Simulation summary

compound, case, method, maximum Rh-C bond length within the adsorbate [Å], longest C-C bond length in the adsorbate [Å]
Rh(MeCp)(chd) adsorbed on Rh(211) precovered with 7.9 NH per nm², "1.78 nm² cell, chd: 1,3-cyclohexadiene", rev-vdW-DF2, 2.30, 1.54